Simulation summary

formula, symmetry, case, method, remark, result
Lu2IrNi, #225, -, DFT-PBEsol, -, density 14.01 g/cm³; mean distance to the nearest neighbour 2.849 Å; lattice constant a 6.581 Å; mean distance from the Lu site to its 8 nearest neighbours 2.849 Å
orthorhombic dicobalt phosphide, -, "-2.25% [001] uniaxial strain, lateral dimensions fixed", DFT-PBEsol, -, computed band gap 0.00 eV
Sc2O2Se, I-4m2, -, DFT (LDA), -, lowest optical phonon at the zone centre (negative if imaginary) 70.62 cm⁻¹
FeNi2Ge, #123, (001) plane strained biaxially by -1%, DFT-PBEsol, not the ground state, "density of states within about 0.2 eV of the Fermi level 0.727 states/eV per atom; mean Fermi velocity 2.014 10⁵ m/s; spin polarisation near the Fermi level -65.67 %; largest spin moment on one atom 2.001 μB; energy relative to the unstrained cell 2.182 meV/atom; mean in-plane stress, positive in tension -3.264 GPa"
In3GaAl2N6, #8, -, DFT-PBEsol, -, mean electron effective mass 0.13 m_e
AgAuGa2O4, #187, -, DFT-PBEsol, -, formation energy -1.26 eV/atom
Al7InN4P4, #8, (010) plane strained biaxially by +1%, DFT (LDA), -, volume 15.2 Å³/atom
TiSnSe2Te2, -, two-dimensional crystal, rev-vdW-DF2, -, density of states within about 0.2 eV of the Fermi level 0.342 states/eV per atom